harmonic transition-state theory on RPBE//rev-vdW-DF2 run on *Si₃H₈ + *Br → *SiH₃SiH₂SiH₂ + *HBr on ScSi(010) (Sc/Si-terminated, cell axes c < a < b) (remark: an adsorbate has partly split; no saddle, and the path may rise further) finished: log10 of the backward rate constant in s⁻¹ (300 °C, per site at unit coverages) = 7.9
harmonic transition-state theory on rev-vdW-DF2 run on elementary step NiCl₂* → NiCl* + Cl* on NiSi(111) (Ni/Si termination, CH₃ precoverage 5.2 nm⁻²), simulation cell of 1.16 nm² in the surface plane (remark: this method missed its lab check on clean surfaces' barriers; the barrier may be too high, as the path starts above the reactants' lowest state; the layer rearranges into a higher form than its reference, and a lower one may exist) finished: log10 of the backward rate constant in s⁻¹ (300 °C, per site at unit coverages) = 5.2, log10 of the reaction probability per collision from the gas (300 °C, if the layer doesn't block it) = 0.0
harmonic transition-state theory on rev-vdW-DF2 run on reaction Hf(NH2)CpCl2* → Hf(NH2)CpCl* + Cl* on Hf/N-terminated HfN(100) (remark: this method missed its lab check on barriers; a lower minimum than the products' lies just after the saddle) finished: log10 of the backward rate constant in s⁻¹ (300 °C, per site at unit coverages) = 9.8
harmonic transition-state theory on r2SCAN+rVV10//rev-vdW-DF2 run on reaction of adsorbed HI with adsorbed F to give adsorbed HF and adsorbed I on Ru(0001) pre-covered with 11.8 F atoms per nm², simulation cell of 1.02 nm² in the surface plane (remark: the same calculation in rev-vdW-DF2 missed its lab check on clean surfaces' barriers; an adsorbed state may be short-lived; the barrier may be far too high, as the top wasn't joined to the reactant; a lower path, on which other bonds change too, may exist; no saddle, as the path falls straight to the products) finished: log10 of the backward rate constant in s⁻¹ (300 °C, per site at unit coverages) = -6.1
harmonic transition-state theory on r2SCAN+rVV10//rev-vdW-DF2 run on reaction Ti(NH3)CpCl* → Ti(NH3)(Cp)* + Cl* on N/Ti-terminated TiN(100) (remark: the same calculation in rev-vdW-DF2 missed its lab check on barriers; a lower minimum than the products' lies just after the saddle) finished: log10 of the backward rate constant in s⁻¹ (300 °C, per site at unit coverages) = 13.1
harmonic transition-state theory on rev-vdW-DF2 run on surface step SiH₄* → SiH₃* + H* on the Ni termination of δ-Ni₂Si(100) (cell axes b < a < c) covered beforehand with 2.9 PF₃ per nm², simulation cell of 1.05 nm² in the surface plane (remark: this method missed its lab check on clean surfaces' barriers; the layer rearranges into a higher form than its reference, and a lower one may exist) finished: log10 of the backward rate constant in s⁻¹ (300 °C, per site at unit coverages) = 10.7
harmonic transition-state theory on rev-vdW-DF2 run on reaction Ni(iPr-dad)2* → Ni(iPr-dad)* + iPr-dad* on Al-terminated Ni2Al3(10-11), iPr-dad: 1,4-diisopropyl-1,4-diazabutadiene (remark: this method missed its lab check on barriers; the surface itself rearranges; the path may rise further; only an estimate, as no saddle converged) finished: log10 of the backward rate constant in s⁻¹ (300 °C, per site at unit coverages) = -33.1
harmonic transition-state theory on optB88-vdW//rev-vdW-DF2 run on the reaction cyclo[CH(SiI)CHCHCHCH]* → cyclo[CH(Si)CHCHCHCH]* + I* on Si-terminated Mo5Si3(110) (remark: the same calculation in rev-vdW-DF2 missed its lab check on barriers; the barrier may be far too high, as the path may not begin at the reactant's lowest pose) finished: log10 of the backward rate constant in s⁻¹ (300 °C, per site at unit coverages) = 2.8
harmonic transition-state theory on optB88-vdW//rev-vdW-DF2 run on the reaction Si2H6* → 2 SiH3* on Ir(111) precovered with 2.5 Me-amd per nm², 1.61 nm² cell, Me-amd: N,N'-dimethylacetamidinate (remark: the same calculation in rev-vdW-DF2 missed its lab check on clean surfaces' barriers; a bond is so stretched that an adsorbate may be little more than its pieces; the path may rise further; only an estimate, as no saddle converged) finished: log10 of the backward rate constant in s⁻¹ (300 °C, per site at unit coverages) = -21.4
harmonic transition-state theory on RPBE//rev-vdW-DF2 run on the reaction Ti(CH3)Cl3* + SiI3* → Ti(CH3)Cl2* + SiClI3* on Si-terminated C49-TiSi2(021) (axes a < c < b) (remark: the surface itself rearranges; DFT didn't follow the whole path) finished: log10 of the backward rate constant in s⁻¹ (300 °C, per site at unit coverages) = 11.6
harmonic transition-state theory on rev-vdW-DF2 run on SiH₃CH₃(ads) → SiH₂CH₃(ads) + H(ads) on Si-terminated PtSi(011), axes b < a < c, at an Pt precoverage of 17.7 nm⁻², simulation cell of 1.58 nm² in the surface plane (remark: this method missed its lab check on clean surfaces' barriers; an adsorbed state may be short-lived; no saddle was found on the path) finished: log10 of the backward rate constant in s⁻¹ (300 °C, per site at unit coverages) = 3.9
harmonic transition-state theory on optB88-vdW//rev-vdW-DF2 run on the reaction Sc(cyclo[C(CH2)CHCHCHCH])(MeCp)2* → Sc(MeCp)2* + cyclo[C(CH2)CHCHCHCH]* on Al/Sc-terminated Al3Sc(111) (remark: the same calculation in rev-vdW-DF2 missed its lab check on barriers; the surface itself rearranges) finished: log10 of the backward rate constant in s⁻¹ (300 °C, per site at unit coverages) = 6.9
harmonic transition-state theory on RPBE//rev-vdW-DF2 run on reaction Zr(CH3CH(CH2)CH3)CpCl2* → Zr(CH3C(CH2)CH3)CpCl2* + H* on Al-terminated D023-ZrAl3(110) (remark: a bond is so stretched that an adsorbate may be little more than its pieces; the barrier may be too low, as DFT didn't follow the whole path) finished: log10 of the backward rate constant in s⁻¹ (300 °C, per site at unit coverages) = 13.1
harmonic transition-state theory on RPBE//rev-vdW-DF2 run on Co(CH₂CHCH₂)(CO)₃* dissociation into Co(CO)₃* and CH₂CHCH₂* on the Co/Si-terminated CoSi₂(110) surface (remark: the path may rise further; only an estimate, as no saddle converged; further bonds break past the saddle) finished: log10 of the backward rate constant in s⁻¹ (300 °C, per site at unit coverages) = -4.5, log10 of the reaction probability per collision from the gas (300 °C) = -8.0
harmonic transition-state theory on rev-vdW-DF2 run on SiH₂Cl₂* dissociation into SiH₂Cl* and Cl* on Si-terminated Mo₃Si(110) with 5.9 preadsorbed I atoms per nm², simulation cell of 1.35 nm² in the surface plane (remark: this method missed its lab check on clean surfaces' barriers; the saddle has no imaginary mode on a rigid slab; the layer rearranges into a higher form than its reference, and a lower one may exist; DFT didn't follow the whole path) finished: log10 of the backward rate constant in s⁻¹ (300 °C, per site at unit coverages) = 7.6
harmonic transition-state theory on r2SCAN+rVV10//rev-vdW-DF2 run on the reaction Al(CH3)3* → Al(CH3)2* + CH3* on Al-terminated Al3Ti(110) precovered with 3.6 N(CH3)2 per nm², 1.4 nm² cell (remark: the same calculation in rev-vdW-DF2 missed its lab check on clean surfaces' barriers; the layer rearranges into a higher form than its reference, and a lower one may exist; an adsorbed state may be short-lived; the barrier may be far too high, as the top wasn't joined to the reactant; no saddle, as the path falls straight to the products; further bonds break past the saddle) finished: log10 of the backward rate constant in s⁻¹ (300 °C, per site at unit coverages) = 2.7
harmonic transition-state theory on rev-vdW-DF2 run on the reaction Mo(C6H6)2* + O* → Mo(cyclo[CCHCHCHCHCH])(C6H6)* + OH* on Mo(111) (remark: this method missed its lab check on barriers; an adsorbate's ring lies on the surface, and has nearly left its metal) finished: log10 of the backward rate constant in s⁻¹ (300 °C, per site at unit coverages) = -23.4
harmonic transition-state theory on r2SCAN+rVV10//rev-vdW-DF2 run on SiBrI₃(ads) → SiBrI₂(ads) + I(ads) on clean Si-terminated ZrSi₂(021), axes c < a < b (remark: the same calculation in rev-vdW-DF2 missed its lab check on barriers; no saddle, as the path falls straight to the products) finished: log10 of the backward rate constant in s⁻¹ (300 °C, per site at unit coverages) = -5.0, log10 of the reaction probability per collision from the gas (300 °C) = 0.0
harmonic transition-state theory on optB88-vdW//rev-vdW-DF2 run on Rh(c-CH₂CHCHCHCHCH)* → Rh* + c-CH₂CHCHCHCHCH* on Rh(100) (remark: the same calculation in rev-vdW-DF2 missed its lab check on barriers) finished: log10 of the backward rate constant in s⁻¹ (300 °C, per site at unit coverages) = 8.4
harmonic transition-state theory on RPBE//rev-vdW-DF2 run on the reaction SiH2I2* → SiH2I* + I* on Si-terminated MnP-type RhSi(011) (axes b < a < c) precovered with 4.4 CH2CHCH2 per nm², 1.58 nm² cell (remark: the layer rearranges into a higher form than its reference, and a lower one may exist; a lower path may have been missed; the saddle is mainly another motion than the bond's breaking) finished: log10 of the backward rate constant in s⁻¹ (300 °C, per site at unit coverages) = -6.0, log10 of the reaction probability per collision from the gas (300 °C, if the layer doesn't block it) = -37.8
harmonic transition-state theory on optB88-vdW//rev-vdW-DF2 run on reaction of adsorbed Al(CH₃)₃ with adsorbed CoCl₂ to form adsorbed Al(CH₃)₃Cl and CoCl on Co(0001) (remark: the same calculation in rev-vdW-DF2 missed its lab check on barriers; a bond is so stretched that an adsorbate may be little more than its pieces; only an estimate, as no saddle converged; a reactant or product has no intact minimum) finished: log10 of the backward rate constant in s⁻¹ (300 °C, per site at unit coverages) = -2.5
harmonic transition-state theory on rev-vdW-DF2 run on reaction C2* → 2 C* on Si-terminated HfSi(210) (axes b < c < a) (remark: this method missed its lab check on barriers; the surface itself rearranges; the saddle has no imaginary mode on a rigid slab) finished: log10 of the backward rate constant in s⁻¹ (300 °C, per site at unit coverages) = 6.2
harmonic transition-state theory on r2SCAN+rVV10//rev-vdW-DF2 run on surface reaction Si₂H₆* → SiH₃SiH₂* + H* on the (110) face of CsCl-type RuSi with mixed Ru–Si termination and 3.1 preadsorbed PF₃ per nm², simulation cell of 0.97 nm² in the surface plane (remark: the same calculation in rev-vdW-DF2 missed its lab check on clean surfaces' barriers; an adsorbate has partly split) finished: log10 of the backward rate constant in s⁻¹ (300 °C, per site at unit coverages) = 4.1